Calculated properties

Na<sub>3</sub>GaGeO<sub>5</sub> (Pna2<sub>1</sub>, no. 33) was studied in r2SCANh, where its calculated least direct gap equals 4.38 eV, its density equals 3.61 g/cm³ and its energy above competing phases equals 5 meV/atom.
Within r2SCAN, NiVF4 (Cmmm) is found to have an energy of formation of -2.7 eV per atom.
Within r2SCAN+U, Na<sub>2</sub>FeO<sub>3</sub> (P-1, no. 2) is found to have a largest atomic moment of 3.28 μB, a magnetisation of 0.00 T and a lead of parallel spins over the best other order of -65 meV per magnetic atom.
Within G0W0 with the Bethe-Salpeter equation (from r2SCAN), LiBeH3 (P-1) is found to have a calculated optical gap by G0W0 and the Bethe-Salpeter equation of 6.87 eV, an energy of the lowest direct exciton by G0W0 and the Bethe-Salpeter equation of 6.93 eV and a calculated binding energy of the exciton that the optical gap counts of 0.84 eV.
sodium triniobate (C2/c, no. 15) was studied in PBEsol, where its density equals 4.88 g/cm³.
Within r2SCAN, Ga<sub>4</sub>Se<sub>3</sub>S (P3m1, no. 156) is found to have a net moment of 0.0 μB per atom.
Within r2SCAN+rVV10, Eu<sub>2</sub>TeCl<sub>2</sub> (P-3m1, no. 164) is found to have a largest atomic moment of 6.87 μB, a magnetisation of 1.08 T and a lead of parallel spins over the best other order of 0.0 meV per magnetic atom.
quadruple perovskite AgCu<sub>3</sub>V<sub>4</sub>O<sub>12</sub> was studied in PBE, where its largest atomic moment equals 0.13 μB, its magnetisation equals 0.00 T, its size of the spin polarisation at Fermi level equals 35 % and its lead of parallel spins over the best other order equals 0.0 meV per magnetic atom.
Na<sub>2</sub>MgSc<sub>2</sub>S<sub>5</sub> (R3m, no. 160) was studied in r2SCAN+rVV10, where its mass that the first step gives off as S equals 10.0 %.
Within r2SCAN, HoMgPdH (P-62m, no. 189) is found to have an energy of formation of -0.6 eV per atom.
Fe<sub>3</sub>O<sub>5</sub> (C2/c, no. 15) was studied in r2SCAN+U, where its energy of formation equals -1.5 eV per atom.
Ra<sub>2</sub>ZrTiO<sub>6</sub> (R3m, no. 160) was studied in r2SCANh, where its calculated band gap equals 3.7 eV.
K<sub>2</sub>FeBr<sub>4</sub> (I-42m, no. 121) was studied in r2SCAN+U+rVV10 (remark: the magnetic order is undecided), where its largest atomic moment equals 3.57 μB, its magnetisation equals 0.15 T and its lead of parallel spins over the best other order equals 0.0 meV per magnetic atom.
Within r2SCAN, Ca<sub>5</sub>InSi<sub>2</sub> (I4/mcm, no. 140) is found to have an energy of formation of -0.6 eV per atom.
Within r2SCAN, KNp<sub>2</sub>O<sub>6</sub> (P4/mmm, no. 123) is found to have an energy of formation of -3.0 eV per atom.
Within r2SCAN+rVV10, elpasolite CLYC (Fm-3m, no. 225) is found to have a net moment of 0.0 μB per atom.
Within r2SCAN+U, V<sub>2</sub>TcO<sub>7</sub> (Cmmm, no. 65) is found to have a net moment of 0.0 μB per atom.
Within r2SCAN+rVV10, LiDy<sub>3</sub>C (Pm-3m, no. 221) is found to have a volume of 24 Å³ per atom.
Na2MnH2O (Cc, No. 9) was studied in r2SCAN, where its density equals 2.38 g/cm³ and its cohesive energy equals 2.97 eV/atom.
Within r2SCAN, Rb<sub>2</sub>OsNbO<sub>6</sub> (P-6m2, no. 187) is found to have a volume of 14 Å³ per atom.
Within r2SCAN, Mg2Cd3S5 (R3m) is found to have a density of 3.74 g/cm³, an energy above competing phases of 13 meV/atom and a cohesive energy of 3.27 eV/atom.
Within r2SCAN, CsAgBr<sub>3</sub> (C222<sub>1</sub>, no. 20) is found to have an energy of formation of -1.1 eV per atom.
Nb3N2 (P63/mmc) (no spin) was studied in r2SCAN, where its calculated band gap equals 0.0 eV.
Cs2KBiF6 (Fm-3m, No. 225) was studied in r2SCAN, where its bulk modulus equals 33 GPa.